| Crystal | Space group | Case | Theory | Result |
|---|---|---|---|---|
| Ni3SnGe | Pnma | - | DFT-r2SCAN | magnetic moment 0.00 Bohr magnetons per atom |
| Al3As3GaGe2Sb | #160 | - | DFT-r2SCAN | magnetic moment 0.00 Bohr magnetons per atom |
| Mg2AlO2(BO3) | Pbam | - | DFT-r2SCAN | magnetic moment 0.00 Bohr magnetons per atom |
| RbAl7O2N6 | Cmc21 | - | r2SCAN+rVV10 | incompressibility 137 GPa |
| (110)-oriented OP2Sr3 surface | #127 | - | DFT-r2SCAN | γ_surf 0.75 J m-2 |
| Hg4SSeTe2 | #121 | - | r2SCAN+rVV10 | cell volume per atom 30.9 Å³/atom |
| Be7O6S | #173 | - | DFT-HSE06 | calculated direct gap Eg^dir 7.82 eV |
| NiPdCuIn | Pmmm | (100) surface, no spin | DFT-r2SCAN | γ_surf 1.63 J m-2 |
| CdTe2Zn | #122 | - | DFT-r2SCAN | cell volume per atom 31.7 Å³/atom |
| As2Ca4Cd2Se3 | #164 | - | r2SCAN+rVV10 | cell volume per atom 25.0 Å³/atom |
| LiO4Ti5 | #194 | - | r2SCAN+rVV10 | rigidity modulus 123 GPa; modulus of elasticity in tension 301 GPa |
| BaCHF2 | #147 | - | r2SCAN+rVV10 | rigidity modulus 23 GPa; modulus of elasticity in tension 61 GPa |
| CoNi2W | #139 | - | DFT-r2SCAN | magnetic moment 0.00 Bohr magnetons per atom |
| CuMg32O40V7 | #83 | - | r2SCAN+U | incompressibility 170 GPa |
| In2N4SnZn | #82 | - | the study of doping limits (r2SCAN+rVV10, against HSE06's band edges) | p-type pinning energy relative to the VBM 1.35 eV; n-type dopability limit below the conduction-band minimum (CBM) -1.16 eV |
| B12C12Li11 | #162 | - | DFT-r2SCAN | cell volume per atom 7.8 Å³/atom |
| Ba6Ga2O12Te | #12 | - | r2SCAN+rVV10 | calculated density 6.53 g/cc; decomposition energy ΔEd (compound minus competing phases) 20 meV atom⁻¹; cohesive energy Ec 5.28 eV per atom |
| B6ErFeHo | #55 | - | r2SCAN+rVV10 | cell volume per atom 10.0 Å³/atom |
| bixbyite In2O3 | Ia-3 | neutral In vacancy, In-rich | DFT-r2SCAN | ΔEf 8.54 eV |
| LaN5Zr3 | #12 | - | DFT-r2SCAN | calculated electronic band gap 0.16 eV |
| GaGeS | #166 | - | DFT-HSE06 | calculated direct gap Eg^dir 0.69 eV; calculated band gap in the presence of spin-orbit coupling 0.58 eV |
| AuBa2O3 | #63 | V_{O}^{0}, O-rich | r2SCAN+rVV10 | ΔEf 2.45 eV |
| Cs2Sr3Ti4O11F2 | I4/mmm | - | r2SCAN+rVV10 | heat of formation -3.38 eV per atom |
| LuMnO6Sm2 | #14 | - | r2SCAN+U | rigidity modulus 70 GPa; modulus of elasticity in tension 180 GPa |